r2SCAN+rVV10 predicts that the band of the rock of CH3 bonded to Si (the 2nd highest in wavenumber of 3 such; 2 modes per cell) at the reacting site before the step O-SiMe3* + Al2Me6 → O-Al2Me5* + SiMe4 (earlier: SiMe3(NMe2) binds at O-H and loses NMe2 as HNMe2) on surface-hydroxylated α-Al2O3(0001) with bridge-bonded OH at an areal density of 15.3 nm⁻² (1.4 nm² supercell) (remark: such values missed their lab check in r2SCAN+rVV10) has an intensity-weighted band center in the harmonic approximation of 761 cm^-1.
PBEsol gives the band of the O-H stretch of OH bonded to Si (one mode per cell) at the reacting site after the step O-HfI3* + NH3 → O-HfI2(NH2)* + HI (earlier: HfI4 binds at O-H and loses I as HI) on (101) surface of α-cristobalite SiO2 with 4.9 Q³ silanols/nm² (1.6 nm² supercell) (remark: such values missed their lab check in r2SCAN+rVV10; another conformer than in r2SCAN+rVV10; the product may have lower forms) a harmonic frequency of 3640 cm^-1.
r2SCAN predicts that a complex of Sc on the Ga site and Be on the Ga site (Sc_Ga–Be_Ga) in wurtzite gallium mononitride (charge 0, Cs symmetry, local vibrational mode: the 4th highest of 5, in a phonon gap) (remark: its lab check passed, but had no case like this) has a harmonic vibrational frequency of 456 cm^-1.
r2SCAN gives N on the O site (N_O) in hexagonal lanthanum sesquioxide (charge -1, at a 4-fold site of O, C3v symmetry, local vibrational mode: the only one, 2-fold degenerate) (remark: its lab check passed, but had no case like this; may lie within the host's longitudinal optical band) a harmonic vibrational frequency of 559 cm^-1.
RPBE at r2SCAN's lattice predicts that a complex of a N interstitial defect and As on the Si site (N_i–As_Si) in 4H-carborundum in P63mc (4H polytype, charge +1, C1 symmetry, local vibrational mode: the 2nd highest of 4) has a harmonic vibrational frequency of 995 cm^-1.
RPBE at r2SCAN's lattice gives a complex of Si on the Zr site and Al on the Zr site (Si_Zr–Al_Zr) in monoclinic zirconium(IV) oxide (charge -1, C1 symmetry, local vibrational mode: the highest of 3) (remark: its lab check passed, but had no case like this) an ω_harm (72-site cell, 1 k-point) of 867 cm^-1.
r2SCAN+rVV10 predicts that the band of the antisymmetric Hf-N stretch of NH2 bonded to Hf (mixed with the motion of the slab's own bonds; the higher in wavenumber of 2 such; one mode per cell) at the reacting site after the step N-H* + N-Hf(NH2)3* → (N)2Hf(NH2)2* + NH3 (earlier: HfCl4 binds at N-H and loses Cl as HCl, then NH3 replaces the grafted group's Cl with NH2, releasing HCl (three times)) on β-Si3N4(0001) with 6.0 NH2 and 6.0 NH per nm² (1.5 nm² cell) (remark: such values missed their lab check in r2SCAN+rVV10; the product may have lower forms; less sure, as it couples to atoms that were held) has a harmonic frequency of 557 cm^-1.
r2SCAN+rVV10 predicts that the band of the rock of CH3 bonded to three Mo (the higher in wavenumber of 2 such; one mode per cell) at the reacting site after the step GaMe3 → GaMe2* + Me* on clean Mo(110) (1.1 nm² supercell) (remark: such values missed their lab check in r2SCAN+rVV10; the product may have lower forms) has a harmonic frequency of 601 cm^-1 and a harmonic frequency with H replaced by D of 449 cm^-1.
HSE06 at r2SCAN's lattice predicts that a complex of a H interstitial defect and Si on the Sb site (H_i–Si_Sb) in zinc-blende gallium(III) antimonide in F-43m (charge 0, C3v symmetry, local vibrational mode: the 3rd highest of 4, 2-fold degenerate) has an ω_harm (64-site cell, 1 k-point) of 361 cm^-1.
PBEsol at r2SCAN's lattice gives a complex of a vacant O site and C on the O site (Va_O–C_O) in ferroelectric orthorhombic hafnium(IV) oxide (charge -2, at a 4-fold site of O, C1 symmetry, local vibrational mode: the only one) (remark: its lab check passed, but had no case like this; may lie within the host's longitudinal optical band) a harmonic vibrational frequency of 811 cm^-1.
rev-vdW-DF2 predicts that the band of the Mo-O stretch of O bonded to two Co and Mo (one mode per cell) at the reacting site after the step MoO2Cl2 → MoO2Cl* + Cl* on clean Co(0001) (0.8 nm² supercell) (remark: such values missed their lab check in r2SCAN+rVV10; the product may have lower forms) has a harmonic frequency of 657 cm^-1.
r2SCAN+rVV10 gives the band of the wag of SiH2 bonded to Cl and Ge (one mode per cell) at the reacting site after the step SiH3Cl(g) → SiH2Cl* + H* (at neighbouring atoms of two dimers in one row (bare Si and bare Ge)) on pristine Si(001)(2×1) (2.4 nm² supercell) (remark: the product may have lower forms) a harmonic frequency of 788 cm^-1 and a harmonic frequency with H replaced by D of 592 cm^-1.
RPBE at r2SCAN's lattice gives a complex of a H interstitial defect and Zn on the Cu site (H_i–Zn_Cu) in cubic red copper oxide in Pn-3m (charge 0, C1 but nearly Cs symmetry, local vibrational mode: the highest of 3, mainly a stretch of Zn-H) (remark: the structure may be metastable in r2SCAN) a harmonic vibrational frequency of 1548 cm^-1.
HSE06 gives C on Ge's site next to interstitial F in diamond-cubic Ge in Fd-3m (at the measured lattice, charge -1, C2v symmetry, local vibrational mode: the 2nd highest of 3) (remark: the cell may be too small) an ω_harm (64-site cell, 1 k-point) of 562 cm^-1.
r2SCAN+rVV10 gives the band of the bend of OH bonded to Ga and In (the 3rd highest in wavenumber of 3 such; 2 modes per cell) at the reacting site before the step O-H* + AlMe3 → O-AlMe2* + CH4 on amorphous InGaZnO4 surface with 6.9 OH groups per nm² (1.2 nm² supercell) (remark: such values missed their lab check in r2SCAN+rVV10; one small patch, and a learned potential made the glass) an intensity-weighted band center in the harmonic approximation of 810 cm^-1 and a harmonic frequency with H replaced by D of 617 cm^-1.
PBEsol at r2SCAN's lattice predicts that a complex of Sc on the Al site and B on the Al site (Sc_Al–B_Al) in 2H-aluminium nitride (charge 0, C1 symmetry, local vibrational mode: the 2nd highest of 2, mostly of atoms other than the defect's B, in a phonon gap) (remark: its lab check passed, but had no case like this) has a harmonic vibrational frequency of 591 cm^-1.
HSE06 at r2SCAN's lattice predicts that a complex of a vacant B site and C on the As site (Va_B–C_As) in cubic boron monoarsenide in F-43m (charge -1, C3v symmetry, local vibrational mode: the 2nd highest of 5, mostly of atoms other than the defect's C, 2-fold degenerate, in a phonon gap) (remark: its lab check passed, but had no case like this; the ground state's spin is unsure; another spin is lower in r2SCAN) has an ω_harm (64-site cell, 1 k-point) of 571 cm^-1.
RPBE at r2SCAN's lattice predicts that an O interstitial defect (O_i) in zinc-blende indium monophosphide (charge 0, C1 but nearly Cs symmetry, local vibrational mode: the 3rd highest of 5 found about its light atoms, mostly of atoms other than the defect's O) (remark: the defect has a further local mode, which wasn't calculated; may lie within the host's longitudinal optical band) has an ω_harm (64-site cell, 1 k-point) of 354 cm^-1.
r2SCAN+rVV10 gives a gain peak (mostly the umbrella of CH3 bonded to three Ru) in the infrared difference spectrum (after less before, reacting groups only, field normal to the surface, 20 cm-1 line width) of the step InMe3 → InMe2* + Me* on clean Ru(0001) (1.0 nm² supercell) (remark: such values missed their lab check in r2SCAN+rVV10; the product may have lower forms) a harmonic frequency of 1184 cm^-1.
PBEsol at r2SCAN's lattice predicts that a complex of Si on the Y site and Ca on the Y site (Si_Y–Ca_Y) in cubic yttrium sesquioxide (charge 0, C1 symmetry, local vibrational mode: the highest of 4, mainly a stretch of O-Si) (remark: its lab check passed, but had no case like this) has a harmonic vibrational frequency of 779 cm^-1.
RPBE at r2SCAN's lattice predicts that a complex of In on the Zn site and Al on the Zn site (In_Zn–Al_Zn) in sphalerite zinc monoselenide (charge 0, Cs symmetry, local vibrational mode: the highest of 3, mainly a stretch of Se-Al) has an ω_harm (64-site cell, 1 k-point) of 356 cm^-1.
PBEsol at r2SCAN's lattice predicts that a complex of O on the As site and Mg on the Ga site (O_As–Mg_Ga) in ZB gallium monoarsenide (charge 0, Cs symmetry, local vibrational mode: the 2nd highest of 4) has an ω_harm (64-site cell, 1 k-point) of 438 cm^-1.